DFT results

In0.75Al0.125Ga0.125P/GaAs on GaAs(001) was studied in HSE06 + spin-orbit coupling, where its electron barrier from the first layer into the second equals -0.051 eV, its hole barrier from the first layer into the second equals -0.440 eV, its calculated first layer's gap equals 1.795 eV and its calculated second layer's gap equals 1.304 eV.
the Al<sub>0.5625</sub>Ga<sub>0.4375</sub>As<sub>0.375</sub>P<sub>0.625</sub>/In<sub>x</sub>Al<sub>1−x</sub>P (x = 0.3125) heterojunction grown on GaP(001) was studied in HSE06 + spin-orbit coupling, where its electron barrier from the first layer into the second equals -0.159 eV, its hole barrier from the first layer into the second equals 0.238 eV, its calculated first layer's gap equals 1.904 eV and its calculated second layer's gap equals 1.983 eV.
the Si<sub>1−x</sub>Sn<sub>x</sub> (x = 0.03125)/Si<sub>1−x</sub>Ge<sub>x</sub> (x = 0.84375) heterojunction grown on Ge(001) was studied in HSE06 + spin-orbit coupling, where its electron barrier from the first layer into the second equals 0.725 eV, its hole barrier from the first layer into the second equals -0.381 eV, its calculated first layer's gap equals 0.500 eV and its calculated second layer's gap equals 0.844 eV.
AlAs0.875P0.125/In0.0625Al0.9375As on Al0.875Ga0.125As(110) was studied in HSE06 + spin-orbit coupling, where its electron barrier from the first layer into the second equals 0.067 eV, its hole barrier from the first layer into the second equals -0.121 eV, its calculated first layer's gap equals 1.978 eV and its calculated second layer's gap equals 1.924 eV.
Within HSE06 + spin-orbit coupling, the In<sub>x</sub>Ga<sub>1−x</sub>P (x = 0.9375)/In<sub>0.6875</sub>Ga<sub>0.3125</sub>As<sub>0.5625</sub>P<sub>0.4375</sub> heterojunction grown on InP(001) is found to have an electron barrier from the first layer into the second of -0.202 eV, a hole barrier from the first layer into the second of -0.278 eV, a calculated first layer's gap of 1.365 eV and a calculated second layer's gap of 0.884 eV.
Within a dielectric-dependent hybrid + spin-orbit coupling, the KNbO<sub>3</sub>/Sr<sub>x</sub>Pb<sub>1−x</sub>HfO<sub>3</sub> (x = 0.5) heterojunction grown on KNbO<sub>3</sub>(001) (remark: this method failed a lab check: barrier for electrons) is found to have an electron barrier from the first layer into the second of 1.723 eV.
Within HSE06 + spin-orbit coupling, ZnS0.25Se0.75/MgS0.8125Se0.1875 on GaAs(001) is found to have an electron barrier from the first layer into the second of 0.451 eV, a hole barrier from the first layer into the second of 1.232 eV, a calculated first layer's gap of 2.423 eV and a calculated second layer's gap of 4.106 eV.
the SrZr<sub>x</sub>Sn<sub>1−x</sub>O<sub>3</sub> (x = 0.5)/Sr<sub>0.5</sub>Pb<sub>0.5</sub>Hf<sub>0.75</sub>Ti<sub>0.25</sub>O<sub>3</sub> heterojunction grown on KTaO<sub>3</sub>(001) was studied in a dielectric-dependent hybrid + spin-orbit coupling (remark: this method failed a lab check: barrier for electrons), where its electron barrier from the first layer into the second equals -1.568 eV.
AlAs0.1875Sb0.8125/Al0.5625Ga0.4375Sb on GaSb(110) was studied in HSE06 + spin-orbit coupling, where its electron barrier from the first layer into the second equals 0.017 eV, its hole barrier from the first layer into the second equals -0.310 eV, its calculated first layer's gap equals 1.489 eV and its calculated second layer's gap equals 1.196 eV.
Within HSE06 + spin-orbit coupling, the In<sub>x</sub>Al<sub>1−x</sub>As (x = 0.125)/GaAs<sub>1−x</sub>Sb<sub>x</sub> (x = 0.125) heterojunction grown on GaAs(001) is found to have an electron barrier from the first layer into the second of -0.169 eV, a hole barrier from the first layer into the second of -0.644 eV, a calculated first layer's gap of 1.869 eV and a calculated second layer's gap of 1.057 eV.
the In<sub>x</sub>Al<sub>1−x</sub>As (x = 0.3125)/In<sub>0.6875</sub>Ga<sub>0.3125</sub>As<sub>0.4375</sub>P<sub>0.5625</sub> heterojunction grown on InP(001) was studied in HSE06 + spin-orbit coupling, where its electron barrier from the first layer into the second equals -0.634 eV, its hole barrier from the first layer into the second equals -0.081 eV, its calculated first layer's gap equals 1.709 eV and its calculated second layer's gap equals 0.994 eV.
the β-Ga<sub>2</sub>O<sub>3</sub>/β-Al<sub>x</sub>In<sub>1−x</sub>GaO<sub>3</sub> (x = 0.5) heterojunction grown on β-Ga<sub>2</sub>O<sub>3</sub>(001) was studied in a dielectric-dependent hybrid + spin-orbit coupling, where its electron barrier from the first layer into the second equals -0.059 eV, its calculated first layer's gap equals 5.041 eV and its calculated second layer's gap equals 4.815 eV.